{"formula": "monoclinic Co3Se4", "case": "start: r²SCAN", "xc": "G0W0 from r2SCAN", "excited-electron lifetime at 2 eV from one-shot GW [fs]": 3.3, "inelastic mean free path (IMFP) of 2 eV electrons from G₀W₀ [nm]": 1.2, "hot-hole lifetime at 2 eV (G0W0) [fs]": 2.7, "inelastic scattering length of holes at 2 eV in the G0W0 approximation [nm]": 0.3, "inelastic mean free path (IMFP) of 5 eV electrons from G₀W₀ [nm]": 2.3}
{"formula": "Pd3SrO4", "sg": "Pm-3n", "xc": "r²SCAN", "bulk modulus B0 [GPa]": 174}
{"formula": "Ba2PbTiO6", "sg": "Fm-3m", "case": "(311) surface", "xc": "r²SCAN", "γ_surf [J/m²]": 1.0}
{"formula": "Ca4ScN3", "sg": "R-3m", "xc": "r²SCAN", "difference in reflectivity between polarization directions at a wavelength of 633 nm [points]": 15, "average interband ε2 from 800 to 2500 nm": 0.1, "average C_abs/V of a small sphere in water (λ = 700–1350 nm) [μm² per μm³]": 14.2, "average C_abs/V of a small sphere in water (λ = 400–700 nm) [μm² per μm³]": 7.8}
{"formula": "(001)-oriented BOF surface", "sg": "Pbca", "xc": "r²SCAN", "ionization energy [eV]": 10.9}
{"formula": "Hf2ON2", "sg": "P1", "xc": "r²SCAN", "average electron effective mass [m_e]": 0.68}
{"formula": "(112)-oriented Zr5ThGe2O16 surface", "sg": "P-42m", "xc": "r²SCAN", "γ_surf [J/m²]": 1.4}
{"formula": "AlB2-type TiB2", "sg": "P6/mmm", "xc": "r²SCAN", "minimum over directions of the r2SCAN phonon-limited resistivity ρ at 300 K [μΩ·cm]": 6.21, "resistivity anisotropy ρ_max/ρ_min (r2SCAN)": 1.28, "phonon contribution to the resistivity at 77 K (Ziman formula, r2SCAN meta-GGA) [μΩ·cm]": 0.18, "temperature coefficient of the phonon-limited resistivity at 300 K in r2SCAN [% per K]": 0.551, "Drude momentum relaxation time at T = 300 K calculated with r²SCAN [fs]": 51.6, "plasma energy ħω_p (r2SCAN) [eV]": 3.76}
{"formula": "PtNi6O8", "sg": "Fm-3m", "xc": "r2SCAN+U+rVV10", "bulk modulus B0 [GPa]": 183}
{"formula": "Sc4MgTe4Se", "sg": "R3m", "xc": "r2SCAN+rVV10", "mass density [g/cc]": 5.43, "decomposition energy ΔEd (compound minus competing phases) [meV/atom]": 84, "crystal binding energy relative to isolated atoms [eV atom⁻¹]": 4.47, "electronic DOS g(EF) [per eV per atom]": 0.59}
{"formula": "ZnP2", "sg": "P41212", "xc": "r2SCANh", "formation enthalpy [eV atom⁻¹]": -0.3, "experiment": "formation enthalpy -101.7 kJ/mol (tetragonal, 298 K)"}
{"formula": "Cu3GeO4", "sg": "R3m", "xc": "r²SCAN", "formation enthalpy [eV atom⁻¹]": -1.0}
{"formula": "GaInAsP", "sg": "R3m", "xc": "r2SCAN+rVV10", "cell volume per atom [Å³ per atom]": 24}
{"formula": "Be2TeSe", "sg": "I-42d", "xc": "DD-r2SCANH with spin-orbit coupling", "excess of the smallest direct bandgap over the fundamental bandgap at the DD-r2SCANH level [eV]": 0.00}
{"formula": "In18O19", "sg": "Imm2", "xc": "r2SCANh", "cell volume per atom [Å³ per atom]": 18}
{"formula": "AlZnAsSe", "sg": "R3m", "xc": "HSE06 with spin-orbit coupling where it matters, at 300 K", "hole density-of-states effective mass (HSE06) [m_e]": 0.52}